First-principles data

We ran r2SCAN+rVV10 on InMe3 adsorbed on fluorinated monoclinic HfO2(-111), with 18.3 F per nm² (coverage 0.76 per nm², intact) (remark: not checked against measurements; partly dissociated, with a bond stretched by over 18%; the surface is metastable, as it has a lower form; at best metastable, as a reacted form is lower in r2SCAN+rVV10; a bond of the surface opens) and found that its adsorption energy (negative if bound) is -1.01 eV.

We ran RPBE-D3//r2SCAN+rVV10 on AlHMe2 adsorbed on amorphous SiO2 with 4.1 OH per nm² (molecular adsorption, coverage 0.69 nm⁻²) (remark: the same calculation in r2SCAN+rVV10 missed its lab check; one small patch, and a learned potential made the glass; counts from the monomer, though the vapour can be largely dimers; the surface is metastable, as it has a lower form; at best metastable, as a reacted form is lower in r2SCAN+rVV10) and found that its adsorption energy (negative if bound) is -1.08 eV.

We ran optB88-vdW//rev-vdW-DF2 on CO adsorbed on C-precovered Ir(111) with 3.9 C atoms per nm² (supercell area of 1.03 nm²) (remark: the same calculation in rev-vdW-DF2 missed its lab check on clean surfaces; the search may have missed a lower arrangement of the layer) and found that its adsorption energy (negative if bound) is -1.99 eV and its change in adsorption energy from the clean surface (positive if weaker) is 0.14 eV.

When SiCl₃OCH(CH₃)₂/C49-TiSi₂(021) (Si-terminated, a < c < b) is calculated with RPBE//rev-vdW-DF2 (remark: the same calculation in rev-vdW-DF2 missed its lab check), the adsorption energy (negative if bound) is 0.25 eV and the formation energy (against CH4(g), H2O(g), SiH4(g), HCl(g) and H2(g)) is 0.01 eV.

When atomic N adsorbed on β-Si3N4(0001) with 6.0 F and 6.0 NH per nm² (θ = 0.67 nm⁻²) is calculated with ωB97M-V//r2SCAN+rVV10 (remark: not checked against measurements; a bond of the surface opens), the adsorption energy (negative if bound) is -1.23 eV and the adsorption energy (against half a free N2 molecule) is 3.78 eV.

When SiH4 adsorbed on Si-terminated tetragonal MoSi2(112) precovered with 16.9 Si per nm² (1.24 nm² cell) is calculated with rev-vdW-DF2 (remark: this method missed its lab check on clean surfaces; the surface itself rearranges; the layer rearranges into a lower form than its reference; the layer has a lower arrangement that the search missed), the adsorption energy (negative if bound) is -0.28 eV and the change in adsorption energy from the clean surface (positive if weaker) is -0.06 eV.

We ran HSE06-D3//r2SCAN+rVV10 on TiCl₄ on the mono-H-terminated diamond(100)-(2×1) surface, one H per dimer atom (molecular adsorption, coverage 0.99 nm⁻²) (remark: not checked against measurements; the gap nearly closes, so it's sensitive to the cell and method) and found that its adsorption energy (negative if bound) is -0.46 eV.

When NH₃ on the bare TiN(100) surface (molecular adsorption, coverage 0.86 nm⁻²) is calculated with RPA@PBEsol//r2SCAN+rVV10 (remark: not checked against measurements; the program warned about an electronic state), the adsorption energy (negative if bound) is -0.81 eV.

We ran r2SCAN+rVV10//rev-vdW-DF2 on CH3 adsorbed on Al/Rh-terminated RhAl(110) precovered with 7.9 CH3 per nm² (supercell area of 1.01 nm²) (remark: the same calculation in rev-vdW-DF2 missed its lab check on clean surfaces) and found that its adsorption energy (negative if bound) is -1.11 eV and its change in adsorption energy from the clean surface (positive if weaker) is 0.80 eV.

When adsorbed Al(CH₃)F₂ on Mo(321) is calculated with RPBE//rev-vdW-DF2 (remark: the same calculation in rev-vdW-DF2 missed its lab check), the adsorption energy (negative if bound) is -1.57 eV and the formation energy (against Al(s), CH4(g), HF(g) and H2(g)) is -3.45 eV.

When SiH4 adsorbed on Co/Si-terminated CoSi(100) precovered with 8.5 Cl per nm² (1.17 nm² cell) is calculated with RPBE//rev-vdW-DF2 (remark: the same calculation in rev-vdW-DF2 missed its lab check on clean surfaces; the surface itself rearranges), the adsorption energy (negative if bound) is 0.10 eV.

We ran rev-vdW-DF2 on RuCp2 adsorbed on Ru(0001) precovered with 10.1 O per nm² (supercell area of 1.59 nm²) (remark: this method missed its lab check on clean surfaces; includes a transfer of charge that depends on the cell, and is probably overstated) and found that its adsorption energy (negative if bound) is -0.85 eV.

When EtSH adsorbed on bare amorphous InGaZnO4 (coverage 0.86 per nm², intact) is calculated with r2SCAN+rVV10 in VASP (remark: not checked against measurements; one small patch, and a learned potential made the glass; at best metastable, as a reacted form is lower in r2SCAN+rVV10), the adsorption energy (negative if bound) is -1.19 eV.

When atomic F adsorbed on fluorinated wurtzite ZnO(10-10), with 11.9 F per nm² (coverage 0.75 per nm²) is calculated with HSE06-D3//r2SCAN+rVV10 (remark: not checked against measurements; the program warned about an electronic state; the gap nearly closes, so it's sensitive to the cell and method; the surface is metastable, as it has a lower form; a bond of the surface opens), the adsorption energy (negative if bound) is -1.33 eV and the adsorption energy (against half a free F2 molecule) is -0.55 eV.

We ran RPBE-D3//r2SCAN+rVV10 on ZrCl₄ on CH₃-terminated Si(111), all top-layer Si dangling bonds capped by CH₃ (molecular adsorption, coverage 0.87 nm⁻²) (remark: not checked against measurements) and found that its adsorption energy (negative if bound) is -0.37 eV.

When 3-hexyne adsorbed on bare Co(0001) (coverage 0.68 per nm², intact) is calculated with r2SCAN+rVV10 (remark: this method missed its lab check), the adsorption energy (negative if bound) is -3.17 eV.

We ran ωB97M-V//r2SCAN+rVV10 on butanal adsorbed on 4H-SiC(0001), with one OH on each top Si atom (coverage 1.02 per nm², intact) (remark: not checked against measurements; an idealized termination) and found that its adsorption energy (negative if bound) is -0.52 eV.

We ran r2SCAN+rVV10 on NEt3 adsorbed on bare α-MoO3(010) (molecular adsorption, coverage 0.77 nm⁻²) (remark: the gap nearly closes, so it's sensitive to the cell and method) and found that its adsorption energy (negative if bound) is -0.79 eV.

We ran rev-vdW-DF2//r2SCAN+rVV10 on In(EtCp) adsorbed on hydroxylated α-Al2O3(0001), with 15.3 bridging OH per nm² (molecular adsorption, coverage 0.73 nm⁻²) (remark: not checked against measurements) and found that its adsorption energy (negative if bound) is -0.61 eV.

When GaMe3 adsorbed on Ge(100)-(2×1), with one Cl on each dimer atom (coverage 0.78 per nm², intact) is calculated with r2SCAN+rVV10 (remark: not checked against measurements; at best metastable, as a reacted form is lower in r2SCAN+rVV10), the adsorption energy (negative if bound) is -0.37 eV.

We ran ωB97M-V//r2SCAN+rVV10 on NH₂ on the bare MgO(100) surface (molecular adsorption, coverage 0.71 nm⁻²) (remark: not checked against measurements) and found that its adsorption energy (negative if bound) is -0.52 eV.

When RuCp2 adsorbed on hydroxylated monoclinic ZrO2(-111), with 4.5 bridging OH per nm² (molecular adsorption, coverage 0.75 nm⁻²) is calculated with RPA@PBEsol//r2SCAN+rVV10 (remark: not checked against measurements), the adsorption energy (negative if bound) is -0.64 eV.

We ran RPBE//rev-vdW-DF2 on Sc(N(CH3)2)3 adsorbed on Sc/Si-terminated ScSi(010) (axes c < a < b) (remark: the same calculation in rev-vdW-DF2 missed its lab check; the program warned about an electronic state) and found that its adsorption energy (negative if bound) is -1.70 eV and its formation energy (against Sc(s), CH4(g), NH3(g) and H2(g)) is 4.23 eV.

We ran r2SCAN+rVV10 on SiCl₄ on a Si₀.₅Ge₀.₅(100) slab with Si-bound OH and Ge-bound H on each dimer, on alternating sides of the row (molecular adsorption, coverage 0.82 nm⁻²) (remark: not checked against measurements; one random arrangement of the alloy) and found that its adsorption energy (negative if bound) is -0.36 eV.

We ran RPBE//rev-vdW-DF2 on CH3C(CH2)CH3 adsorbed on Al-terminated γ-TiAl(110) (remark: the same calculation in rev-vdW-DF2 missed its lab check) and found that its adsorption energy (negative if bound) is 0.09 eV and its formation energy (against CH4(g) and H2(g)) is 3.76 eV.